C₂HfTa₂ in C2/m; PET-OMAD-S (machine-learned potential); Γ-point frequency of the computational cell's topmost phonon branch 694.9 1/cm
Hg₄STe₃ in P-43m; PET-OMat-S+D3(BJ) (machine-learned potential); Γ-point frequency of the computational cell's topmost phonon branch 213.9 1/cm; ΔE_mix vs. F-43m HgTe and F-43m HgS 13.65 meV per atom
Au₂BiPb₂Sb in P-4m2; GGA-PBEsol; Γ-point frequency of the computational cell's topmost phonon branch 116.5 1/cm; ΔE_mix vs. F-43m AuPbSb and F-43m AuPbBi 0.571 meV per atom
GeSSe in Cmmm; rVV10; Γ-point frequency of the computational cell's topmost phonon branch 393.2 1/cm
HfP₃Y₂ in I4/mmm; PET-OMat-S (machine-learned potential); Γ-point frequency of the computational cell's topmost phonon branch 329.9 1/cm
MgCd3S4 in P-43m; r2SCAN+D4; Γ-point frequency of the computational cell's topmost phonon branch 337.7 1/cm; ΔE_mix vs. F-43m MgS and F-43m CdS 0.928 meV per atom
Br₂Cs₂FHRb₂ in P2/m; SevenNet-0 (machine-learned potential); Γ-point frequency of the computational cell's topmost phonon branch 625.8 1/cm
HgIn₂SeTe₃ in Cm; HSE; Γ-point frequency of the computational cell's topmost phonon branch 193.4 1/cm; ΔE_mix vs. P-42m HgIn₂Se₄ and P-42m HgIn₂Te₄ 6.269 meV per atom
BaGe₄P₄Sr in P2/m; r2SCAN+rVV10 (remark: doubtful: differences from other cells or methods may come from unequal k-meshes, smearings or other settings); Γ-point frequency of the computational cell's topmost phonon branch 310.6 1/cm
AgBaS₂ in P4/mmm; MACE-MPA-0 (machine-learned potential); Γ-point frequency of the computational cell's topmost phonon branch 271.7 1/cm
LaPdHgGa2 in F222; PET-OMat-S (machine-learned potential); Γ-point frequency of the computational cell's topmost phonon branch 222.2 1/cm
Br₂I₂In₂KNa in P2/m; DFT-LDA; Γ-point frequency of the computational cell's topmost phonon branch 166.5 1/cm
Cl₂FPb in I4/mmm; PET-MAD-S 1.6 (machine-learned potential); Γ-point frequency of the computational cell's topmost phonon branch 395.8 1/cm
AuNiSn₄ in P4/mmm; SevenNet-l3i5 (machine-learned potential); Γ-point frequency of the computational cell's topmost phonon branch 114.1 1/cm
Ba2SbAs3Bi2 in P1; GGA-PBEsol; Γ-point frequency of the computational cell's topmost phonon branch 211.0 1/cm; ΔE_mix vs. C2/m BaAs₂Bi and C2/m BaSb₂Bi 5.369 meV per atom
AtH₂Li₃ in I4/mmm; GGA-PBEsol; Γ-point frequency of the computational cell's topmost phonon branch 807.0 1/cm
zinc-blende lead selenide; r²SCAN; Γ-point frequency of the computational cell's topmost phonon branch 136.8 1/cm
As₃CuZr₂ in P-4m2; PET-OMat-S (machine-learned potential); Γ-point frequency of the computational cell's topmost phonon branch 229.8 1/cm
Br₃Cs₅FH in Cm; r²SCAN; Γ-point frequency of the computational cell's topmost phonon branch 516.6 1/cm; ΔE_mix vs. C2/m Cs₅HF₄ and C2/m Cs₅HBr₄ 27.78 meV per atom
Ac₄BrClN₂O₂ in C222; r²SCAN; Γ-point frequency of the computational cell's topmost phonon branch 574.8 1/cm
CoNiPt₂ in C2/m; r²SCAN (remark: doubtful: the differences between the cells may be largely numerical noise or rounding); Γ-point frequency of the computational cell's topmost phonon branch 239.8 1/cm
Cd₂HgMgTe₄ in P-42m; MACE-MPA-0 (machine-learned potential); Γ-point frequency of the computational cell's topmost phonon branch 216.4 1/cm; ΔE_mix vs. P-43m MgCd₃Te₄ and P-43m MgHg₃Te₄ 0.491 meV per atom
Li₂Rb₂SeTe in Imma; PBEsol+D3(BJ); Γ-point frequency of the computational cell's topmost phonon branch 381.3 1/cm
Ag₃Ga₂InTe₆ in C2; BEEF-vdW; Γ-point frequency of the computational cell's topmost phonon branch 193.8 1/cm